| formula | symmetry | functional | remark | result |
|---|---|---|---|---|
| tetragonal CuRh3Sb4Sr2 | P-4m2 | DFT-r2SCAN | - | ε″ (interband, 0.5 eV) 55; ε″ (interband, 0.75 eV) 38; ε″ (interband, 1 eV) 25; ε″ (interband, 1.25 eV) 18; ε″ (interband, 1.5 eV) 14; ε″ (interband, 2 eV) 7.6 |
| hexagonal Ni3Sc2Si | P63/mmc | DFT-r2SCAN | metallic, and in good metals electrons carry most of the heat | electronic heat conductivity λe at room temperature by the Wiedemann–Franz–Lorenz law 30 W/mK; Pugh ratio (K/G) 1.85; longitudinal sound velocity 6.70 km/s; S-wave velocity VS 3.76 km/s; average sound velocity 4.18 km/s; T_Debye 521 K; minimum phonon thermal conductivity 1.4 W/mK |
| Sr2PtAlO6 | P-1 | DFT-r2SCAN | - | average volume per atom 11.5 Å³/atom |
| Ti8NiAg3 | P4/mmm | DFT-r2SCAN | - | average volume per atom 16.4 Å³/atom |
| Ni2Ge | P-1 | DFT-HSE06 | - | calculated Eg 0.00 eV |
| hexagonal Ag2AuS6V3 | P-62m | DFT-r2SCAN | - | shear modulus μ 40.8 GPa; Young's modulus (Y) 104 GPa; Poisson's ratio 0.27; D_calc 6.06 g/cm^3; incompressibility K 64.3 GPa; universal anisotropy index A^U 3.4 |
| orthorhombic BiBrMg2 | Cmcm | r2SCAN shifted to the HSE06 gap+SOC | - | n(0) 2.63; clamped-ion dielectric permittivity ε(∞) 6.90; refractive index n (λ = 589 nm) 3.15; zero-frequency electronic birefringence Δn(0) 0.545; birefringence at 589 nm 1.064; direct absorption edge (α = 1 μm⁻¹) 1.55 eV |
| Ta2PtAl3 | R-3m | DFT-r2SCAN | - | R(450 nm) 53 %; R(550 nm) 53 %; R(633 nm) 54 %; R(650 nm) 55 % |
| Li3PaU2S6 | C2/m | DFT-r2SCAN | - | net magnetic moment μ 0.00 Bohr magnetons per atom |
| Sc6BiP4 | Cmcm | DFT-r2SCAN | - | mean imaginary dielectric constant ε₂ due to interband transitions at wavelengths of 800 to 2500 nm 13 |
| rhombohedral Al8Fe9Y2 | R-3m | DFT-r2SCAN | - | average atomic basin volume of yttrium from Bader analysis 14.8 Å^3; average atomic basin volume of iron from Bader analysis 17.7 Å^3; average atomic basin volume of aluminum from Bader analysis 11.1 Å^3 |
| rhombohedral Ag3Pt | R-3m | DFT-r2SCAN | - | average atomic basin volume of platinum from Bader analysis 17.8 Å^3; average atomic basin volume of silver from Bader analysis 16.1 Å^3 |